Calculated properties

1. the gas-phase dissociative ionization e⁻ + ZrO(OH)2 → ZrO(OH)⁺ + OH + 2 e⁻: B2GP-PLYP-D3(BJ)//ωB97X-D3(BJ) (remark: not checked against measurements) thermodynamic energy threshold E_thr at 0 K 11.89 eV
2. [Mn(C3H4N2)(OH)(H2O)4]+ in aqueous media, octahedral, sextet, ligand bound by 1 ring N, protonated at ring N; ligand, in any protonation state: pyrazole: ωB97M-V/SMD//B3LYP-D4 with no outer waters Wiberg bond index between Mn and the ring N of the ligand 0.18, Mn–hydroxido Wiberg BO 0.29, min. Mn–O(aqua) Wiberg bond order (WBO) 0.12, largest Wiberg index between manganese and any aqua ligand 0.13